* In2GaAs3 (P63mc, No. 186): PBE0 (remark: doubtful: it includes the strain energy of another functional's geometry) total energy with respect to the P3m1 configuration with 33% unlike-atom pairs 0.111 meV per atom
* SnMgO2 (P4mm, No. 99): HSE06@PBE calculated direct band gap 2.927 eV